First-principles data

| Crystal | Symmetry | Method | Result |
|---|---|---|---|
| I₆Li₂Pu | P3̄1m, #162 | r2SCAN+rVV10 | average QTAIM atomic volume of Li 4.2 Å3; average QTAIM atomic volume of Pu 20.8 Å3; average QTAIM atomic volume of I 48.6 Å3 |
| N₆NpPr₂Sm₃ | C2/m, #12 | r²SCAN | net magnetic moment excluding 4f moments 0.00 μB per formula unit |
| CoNaSSe | R3m, #160 | r²SCAN | CBM effective mass 0.50 m0 |
| K₂S₆Sc₂U | C2/m, #12 | r2SCAN+rVV10 | average QTAIM charge of K 0.82 e; average QTAIM charge of Sc 1.88 e; average QTAIM charge of U 2.13 e; average QTAIM charge of S -1.26 e |
| AuLa₃Se₇Si | P6₃, #173 | r2SCAN+rVV10 | bulk modulus K 60 GPa |
| Au₅Ga₂Sn₂ | C2/m, #12 | r²SCAN | volume-normalized absorption cross section of a small nanosphere in water (400–700 nm) 15 μm²/μm³; volume-normalized absorption cross section of a small nanosphere in water (700–1350 nm) 2.9 μm²/μm³ |
| Pd8AuAl2 | Immm | r²SCAN | average interband dielectric loss factor ε″ over the 800–2500 nm band 45 |
| LiBa3TcO6 | C2/c | r²SCAN | CBM effective mass 4.70 m0 |